Calculated properties

r2SCAN predicts that ZnO (P63mc) with V on 1.39% of the Zn sites (5.9×10²⁰ cm⁻³) (periodic array of neutral dopants, at the undoped r2SCAN lattice, no spin-orbit coupling) (remark: not checked against measurements) has an average energy above E_V of the second-lowest majority-spin V d-derived level in the CB of 3.60 eV, an E_min − E_VBM of the second-lowest majority-spin V d level in the conduction band of 3.51 eV, a top of the second-lowest majority-spin V d-derived conduction-band level, measured from the valence band maximum of 3.90 eV, an occupation of the second-lowest resonant V d level in the conduction band, spin-majority channel of 0.0 % and an on-site V contribution to the second-lowest majority-channel V d state in the conduction band of 66 %.